PET-MAD-S 1.6 (machine-learned potential) run on MgSnGe2Sb4 [No. 8] finished: enthalpy of formation = 0.13 eV per atom